DFT results

With ωB97M-V//ωB97X-D3(BJ), we obtain for the gas-phase dissociation AsF4⁻ → AsF3 + F⁻ (remark: not checked against measurements) a dissociation energy at 0 K of 2.52 eV. Calculations on the gas-phase dissociation (CF3)2C=CH2⁺ → CF3CCH2⁺ + CF3 (parent molecule: hexafluoroisobutene) with ωB97M-V//ωB97X-D3(BJ) (remark: not checked against measurements) yield a dissociation energy at 0 K of 2.40 eV. With ωB97M-V//ωB97X-D3(BJ), we obtain for bond cleavage in gaseous CoOCl$_2$⁻ yielding CoOCl⁻ and a neutral Cl atom (remark: not checked against measurements; unsure, as CCSD(T) disagrees; the double hybrid and the other functionals disagree) a dissociation energy at 0 K of 3.37 eV. With ωB97M-V//ωB97X-D3(BJ), we obtain for the gas-phase dissociation GaHI2⁻ → GaI2 + H⁻ (remark: not checked against measurements) a dissociation energy at 0 K of 3.87 eV. Calculations on the reaction C$_2$F$_3$Br⁺(g) → CFBr(g) + CF$_2$⁺(g) (parent molecule: bromotrifluoroethylene) with ωB97M-V//ωB97X-D3(BJ) (remark: not checked against measurements) yield a dissociation energy at 0 K of 5.50 eV. Calculations on the gas-phase dissociation Pt(cod)⁻ → Pt⁻ + cod (cod: 1,5-cyclooctadiene) with ωB97M-V//ωB97X-D3(BJ) (remark: not checked against measurements) yield a dissociation energy at 0 K of 1.09 eV. With ωB97M-V//ωB97X-D3(BJ), we obtain for the H⁻ + CoCl$_2$ dissociation channel of isolated CoHCl$_2$⁻ (remark: not checked against measurements) a dissociation energy at 0 K of 3.72 eV. With ωB97M-V//ωB97X-D3(BJ), we obtain for the gas-phase dissociation CuH(acac)⁺ (rearranged) → Cu(acac) + H⁺ (acac: acetylacetonato) (remark: not checked against measurements) a dissociation energy at 0 K of 9.02 eV. With ωB97M-V//ωB97X-D3(BJ), we obtain for gas-phase elimination of atomic chlorine from IrHCl$_2$⁺ yielding IrHCl⁺ (remark: not checked against measurements) a dissociation energy at 0 K of 3.01 eV. Calculations on the O⁻ + SiF(OH) dissociation channel of isolated SiOF(OH)⁻ with ωB97M-V//ωB97X-D3(BJ) (remark: not checked against measurements) yield a dissociation energy at 0 K of 4.86 eV. With ωB97M-V//ωB97X-D3(BJ), we obtain for gas-phase elimination of atomic fluorine from RuF(CO)$_3$⁺ yielding Ru(CO)$_3$⁺ (remark: not checked against measurements) a dissociation energy at 0 K of 3.46 eV. Calculations on the gas-phase dissociation HfCpCl2⁺ → HfCpCl⁺ + Cl with ωB97M-V//ωB97X-D3(BJ) (remark: not checked against measurements) yield a dissociation energy at 0 K of 5.01 eV.